Q: What does PBEsol on r2SCAN geometries give for Al on Nb's site in amorphous NbN (mean over sites) (remark: not checked against measurements; a learned potential made the glass; sites were chosen for an easy hop of the host's atom)?
A: The defect-pair binding energy with a neighbouring V_Nb (positive: attractive, negative: repulsive) is -0.02 eV, the barrier to jump into a neighbouring Nb vacancy is 0.68 eV and the activation energy offset from niobium self-diffusion by vacancy hopping (migration energy difference minus vacancy binding energy) is -0.97 eV.

Q: What does r²SCAN give for Al on Nb's site in amorphous Ni60Nb40 (mean over sites) (remark: not checked against measurements; a learned potential made the glass; only 2 sites gave a value; sites were chosen for an easy hop of the host's atom)?
A: The defect-pair binding energy with a neighbouring V_Nb (positive: attractive, negative: repulsive) is -0.10 eV and the barrier to jump into a neighbouring Nb vacancy is 0.43 eV.

Q: What does r²SCAN give for Rh_Nb substitutional defect in amorphous NbN (averaged over the different sites) (remark: not checked against measurements; a learned potential made the glass; sites were chosen for an easy hop of the host's atom)?
A: The defect-pair binding energy with a neighbouring V_Nb (positive: attractive, negative: repulsive) is -0.16 eV.